Calculated properties

- ZrPtGe in F-43m, Ti on the Zr site (TiZr), 1 in every 8 substituted: PET-OMat-S (machine-learned potential) ΔE_sub 0.53 eV
- purple plague (AuAl2) in Fm-3m, (111) surface, 3.5 Å film: r2SCAN surface energy σ 0.95 J/m²